Computed values

Nb4CuC3Bi (P3m1), (0001) surface; the study of adsorption in HSE06 (starting from r²SCAN's structures); H adsorption energy (HSE06): -0.39 eV
MoAlSi (P3212, #153), (11-21) facet; the study of adsorption in HSE06 (starting from r²SCAN's structures); H adsorption energy (HSE06): -0.58 eV; N adsorption energy (HSE06): -1.00 eV; E_ads(H) − E_ads(N) (HSE06): 0.42 eV
cubic BAs (F-43m), (110) surface, slab: large; the study of adsorption in HSE06 (starting from r²SCAN's structures); H adsorption energy (HSE06): -0.46 eV
ScGa2RhO6 (P21/m, #11), (100) facet; the study of adsorption in HSE06 (starting from r²SCAN's structures) (remark: at this coverage); H adsorption energy (HSE06): 1.93 eV
NiCuZn2 (Fm-3m, #225), (110) facet; the study of adsorption in HSE06 (starting from r²SCAN's structures); H adsorption energy (HSE06): -0.43 eV; energy of adsorption of CH3 from the Heyd–Scuseria–Ernzerhof (HSE06) functional: 1.00 eV; difference in adsorption energy (H minus CH3) at the HSE06 level: -1.43 eV
ZrGa2 (Cmmm, #65), (100) facet; the study of adsorption in HSE06 (starting from r²SCAN's structures); H adsorption energy (HSE06): -0.07 eV; N adsorption energy (HSE06): -0.65 eV; E_ads(H) − E_ads(N) (HSE06): 0.58 eV
Rb4CrSe4 (P42/nmc, #137), (110) facet, slab: large; the study of adsorption in HSE06 (starting from r²SCAN+rVV10's structures); H adsorption energy (HSE06): 0.02 eV
NbVC2 (R-3m), (10-14) surface; the study of adsorption in HSE06 (starting from r²SCAN's structures); H adsorption energy (HSE06): 0.08 eV
Ni2Sn5 (I4/m, #87), (110) facet; the study of adsorption in HSE06 (starting from r²SCAN's structures); H adsorption energy (HSE06): 0.12 eV
NbVO5 (P4/n), (001) surface, slab: large; the study of adsorption in HSE06 (starting from r²SCAN's structures); H adsorption energy (HSE06): -0.56 eV
YAg2Sn5Te8 (I4/mmm, #139), (100) facet; the study of adsorption in HSE06 (starting from r²SCAN's structures); H adsorption energy (HSE06): -0.10 eV; energy of adsorption of CO from the Heyd–Scuseria–Ernzerhof (HSE06) functional: -0.16 eV; difference in adsorption energy (H minus CO) at the HSE06 level: 0.06 eV
Ni3IrGe4 (P21/m, #11), (012) facet; the study of adsorption in HSE06 (starting from r²SCAN's structures); H adsorption energy (HSE06): -0.39 eV; S adsorption energy (HSE06): -0.79 eV; E_ads(H) − E_ads(S) (HSE06): 0.40 eV
Pd3AuZn3In (R3m), (01-18) surface; the study of adsorption in HSE06 (starting from r²SCAN's structures) (remark: on one of two sides that nearly tie); H adsorption energy (HSE06): -0.29 eV; energy of adsorption of CO from the Heyd–Scuseria–Ernzerhof (HSE06) functional: -0.94 eV; difference in adsorption energy (H minus CO) at the HSE06 level: 0.65 eV
NaCl-type thorium monophosphide, (100) facet; the study of adsorption in HSE06 (starting from r²SCAN's structures); H adsorption energy (HSE06): 0.33 eV; energy of adsorption of CO from the Heyd–Scuseria–Ernzerhof (HSE06) functional: -0.36 eV; difference in adsorption energy (H minus CO) at the HSE06 level: 0.68 eV
RhPd2Au3Be4 (Amm2, #38), (001) facet; the study of adsorption in HSE06 (starting from r²SCAN's structures); H adsorption energy (HSE06): -0.36 eV
Cu2NiSn (Pmn21), (010) surface; the study of adsorption in HSE06 (starting from r²SCAN's structures); H adsorption energy (HSE06): -0.43 eV
NaAlGeTe4 (I-4), (100) surface, slab: large; the study of adsorption in HSE06 (starting from r²SCAN+rVV10's structures); H adsorption energy (HSE06): 0.55 eV
Ti2AuB3 (P-3m1), (0001) surface; the study of adsorption in HSE06 (starting from r²SCAN's structures); H adsorption energy (HSE06): 0.24 eV; energy of adsorption of CO from the Heyd–Scuseria–Ernzerhof (HSE06) functional: -0.40 eV; difference in adsorption energy (H minus CO) at the HSE06 level: 0.64 eV
VMnSn2Sb2 (F222), (010) surface; the study of adsorption in HSE06 (starting from r²SCAN+rVV10's structures); H adsorption energy (HSE06): 0.02 eV
Cu5Si (C2/m), (001) surface; the study of adsorption in HSE06 (starting from r²SCAN's structures); H adsorption energy (HSE06): 0.02 eV; energy of adsorption of CO from the Heyd–Scuseria–Ernzerhof (HSE06) functional: -0.30 eV; difference in adsorption energy (H minus CO) at the HSE06 level: 0.32 eV
Sc4GeP3 (Pm-3m, #221), (100) facet; the study of adsorption in HSE06 (starting from r²SCAN's structures); H adsorption energy (HSE06): -0.51 eV
CsRb2VSe3S (Cmc21), (010) surface; the study of adsorption in HSE06 (starting from r²SCAN+rVV10's structures); H adsorption energy (HSE06): 0.08 eV
BaTaF6 (R-3, #148), (11-20) facet, slab: large; the study of adsorption in HSE06 (starting from r²SCAN's structures); H adsorption energy (HSE06): -0.32 eV
Ni4B3 (C2/c, #15), (11-1) facet; the study of adsorption in HSE06 (starting from r²SCAN's structures); H adsorption energy (HSE06): -0.40 eV; energy of adsorption of CO from the Heyd–Scuseria–Ernzerhof (HSE06) functional: -1.54 eV; difference in adsorption energy (H minus CO) at the HSE06 level: 1.13 eV
TaPt9Pb2 (P-3m1, #164), (0001) facet; the study of adsorption in HSE06 (starting from r²SCAN's structures); H adsorption energy (HSE06): -0.46 eV; S adsorption energy (HSE06): -1.01 eV; E_ads(H) − E_ads(S) (HSE06): 0.55 eV
HgIn15O24 (P2/c), (110) surface; the study of adsorption in HSE06 (starting from r²SCAN's structures); H adsorption energy (HSE06): -2.92 eV
KMnS2 (C2/c, #15), (010) facet, slab: large; the study of adsorption in HSE06 (starting from r²SCAN's structures); H adsorption energy (HSE06): -0.32 eV
PtIn (P63/mmc), (11-20) surface; the study of adsorption in HSE06 (starting from r²SCAN's structures); H adsorption energy (HSE06): -0.54 eV; S adsorption energy (HSE06): -0.56 eV; E_ads(H) − E_ads(S) (HSE06): 0.02 eV
Ni5Sn12 (P4/mmm), (001) surface; the study of adsorption in HSE06 (starting from r²SCAN's structures); H adsorption energy (HSE06): 0.43 eV
Zr3TaN4 (Pm-3m, #221), (100) facet; the study of adsorption in HSE06 (starting from r²SCAN's structures); H adsorption energy (HSE06): -0.71 eV; N adsorption energy (HSE06): 0.22 eV; E_ads(H) − E_ads(N) (HSE06): -0.92 eV
chalcopyrite BeSiAs2 (I-42d, #122), (110) facet, slab: large; the study of adsorption in HSE06 (starting from r²SCAN's structures); H adsorption energy (HSE06): -0.37 eV
Pt2CuIn (P4/mmm, #123), (111) facet; the study of adsorption in HSE06 (starting from r²SCAN's structures); H adsorption energy (HSE06): -0.69 eV